Compound & Symmetry & Theory & Calculated band-gap energy [eV] \\
\hline
lutetium actinium sulfide LuAcS$_3$ & Pnma, orthorhombic & an optimally tuned hybrid with spin-orbit coupling & 2.0 \\